We ran GGA-PBEsol on a (0001) film of MnPt2Ni9 (about 12 Å thick ({111} on the underlying cubic axes), with Co for the outermost Ni) and found that its D(E) averaged from about 0.2 eV below to about 0.2 eV above EF is 1.257 states/eV per atom, its spin polarization near the Fermi level is -48.17 % and its maximum site-projected spin moment is 3.234 μ_B.
We ran r²SCAN+D4 on Al₃Ag(100) surface [P4/nmm] (8.6 Å thick) and found that its D(E) averaged from about 0.2 eV below to about 0.2 eV above EF is 0.360 states/eV per atom.
When Zn₄Sc₅La(110) surface [P4/mmm] (7.0 Å thick) is calculated with r²SCAN, the D(E) averaged from about 0.2 eV below to about 0.2 eV above EF is 1.194 states/eV per atom.
When Ag₃AuLa₃(010) surface [Imm2] (9.4 Å thick) is calculated with r²SCAN, the D(E) averaged from about 0.2 eV below to about 0.2 eV above EF is 1.003 states/eV per atom.